DFT results

* Sr2CdMoO6 in I4/m: r²SCAN+D3(BJ) lowest zone-centre optic mode frequency (negative when imaginary) -77.64 cm^-1, relative permittivity ε_r (electronic contribution, averaged over directions) 4.722, directionally averaged long-wavelength refractive index 2.173, extraordinary minus ordinary refractive index 0.001
* BiAlPAs in P-4m2, on the lattice of TlAlPAs: PET-MAD-S 1.6 (machine-learned potential) lowest zone-centre optic mode frequency (negative when imaginary) -85.21 cm^-1
* La3ZnIn2 in P4/mmm, (001) biaxial strain, ε = +1.5%: GGA-PBEsol lowest zone-centre optic mode frequency (negative when imaginary) 61.02 cm^-1
* BaAu2BP in I4mm: SevenNet-l3i5 (machine-learned potential) (remark: doubtful: it relaxed to a cell whose proportions differ from the given one's by over 8%) lowest zone-centre optic mode frequency (negative when imaginary) -36.49 cm^-1
* Sc2YAl2N5 in R3m, under biaxial strain of +3% in the (0001) plane, other dimensions fixed: HSE lowest zone-centre optic mode frequency (negative when imaginary) 79.80 cm^-1
* CuNb2S5O in P1, +3% uniaxial strain along [010]: r²SCAN lowest zone-centre optic mode frequency (negative when imaginary) 84.61 cm^-1
* ordered Mg0.25Zn0.75Se0.25Te0.75 in R3m: PET-MAD-S 1.6+D3(BJ) (machine-learned potential) lowest zone-centre optic mode frequency (negative when imaginary) 32.33 cm^-1
* ordered In0.5Ga0.25Al0.25Sb in P3m1: PET-OMAD-S (machine-learned potential) lowest zone-centre optic mode frequency (negative when imaginary) 29.78 cm^-1
* Sc3InN4 in C2/m: GGA-PBEsol lowest zone-centre optic mode frequency (negative when imaginary) 133.8 cm^-1, orientation-averaged phonon thermal conductivity at room temperature 12.70 W/(m K), lattice thermal conductivity (κ_xx + κ_yy + κ_zz)/3 at room temperature with one isotope per element 12.71 W/(m K)
* CdBe4S4Se in I-4m2: r²SCAN lowest zone-centre optic mode frequency (negative when imaginary) 62.83 cm^-1, relative permittivity ε_r (electronic contribution, averaged over directions) 5.263, directionally averaged long-wavelength refractive index 2.294, extraordinary minus ordinary refractive index 0.054
* Nb3MoRu2 in Cmmm, (001) biaxial strain, ε = -1.5%: PET-MAD-S 1.6 (machine-learned potential) lowest zone-centre optic mode frequency (negative when imaginary) 116.3 cm^-1
* L10 CoPt in P4/mmm: HSEsol (remark: doubtful: the cell isn't fully relaxed) lowest zone-centre optic mode frequency (negative when imaginary) 168.5 cm^-1